When the etch step (*N)SiF3 + HF(g) + HF(g) → *NH + HF(g) + SiF4(g) (HF breaking the last Si-N back bond, with a second HF as the proton's relay; once the site has reacted with 2 HF; the site also has a dative bond) on (0001) surface of β-Si3N4 with 6.0 NH2 nm⁻² and 6.0 NH nm⁻² (1.50 nm^2 surface supercell) is calculated with rev-vdW-DF2//r2SCAN+rVV10 (remark: not checked against measurements; the reference surface relaxed to a lower form), the ΔE (separated reactants → separated products) is -0.62 eV, the energy change from the separated reactants to the products as adsorbed, desorption not included is -1.84 eV and the E_des,total (both gaseous products) is 1.22 eV. When a Zn atom (bonded to 4 O; 3.04 Å from the defect) at an O vacancy holding one H (charge -1; as H on metal; the missing O was bonded to 1 In, 1 Ga and 1 Zn; nearest metals Ga at 1.5 Å, Zn at 1.9 Å, In at 2.0 Å, Zn at 3.4 Å and Zn at 3.7 Å) in non-crystalline In–Ga–Zn oxide with [In]:[Ga]:[Zn] = 2:1:2 is calculated with HSE06 on r2SCAN geometries (remark: such values missed their lab check; a learned potential made the glass; it may ionize in a larger cell; metals trap two of the electrons, and in HSE06 such forms are almost never as stable as charge +1), the ⁶⁷Zn quadrupolar coupling constant C_Q is 15.3 MHz. We ran HSE06 on r2SCAN+rVV10 geometries on a bilayer of α-In2Se3-type Al2Se3 (fourfold side up) on α-In2Se3-type Al2Se3 (fourfold side down) in AbBcA CaBbC stacking (site order: bottom to top, uppercase = anion) (remark: not checked against measurements) and found that its calculated energy gap is 2.30 eV. We ran DFT (LDA) on erbium-doped ZrO2 in the polar Pca2_1 phase, Er on 6.25% of cation sites with compensating V_O on 1.56% of O sites (biaxially strained (+2%) (001) film, single Zr30Er2O63 SQS, coherent polarization reversal by exchange of the polar and nonpolar spacer layers) (remark: the same calculation in r2SCAN+rVV10 missed its lab check; probably an upper bound; real films switch at far lower fields) and found that its homogeneous-switching coercive field from the path's steepest slope, forward is 26.0 MV/cm and its theoretical intrinsic coercivity from the steepest slope of the polarization-reversal path, backward is 24.9 MV/cm.